Formula	Space group	System	Functional	Remark	Result
FeCuSrB2	No. 119	-	DFT-PBEsol	-	magnetic moment 0.05 μ_B/atom
ordered Cd0.5Hg0.5S	No. 160	at 4.5 GPa	DFT-PBEsol	without LO-TO splitting	highest Γ-point phonon frequency 320 1/cm